Simulation summary

Formula & Theory & Work of separation without relaxation [J/m²] & Equilibrium interlayer distance d$_{eq}$ [Å] & WF of the contact [eV] & Vacuum level shift on adding the 2D layer [eV] \\
\hline
1L-GaSe/AuIn$_{2}$(111) interface & r2SCAN+rVV10 & 0.295 & 3.11 & 4.21 & -0.111 \\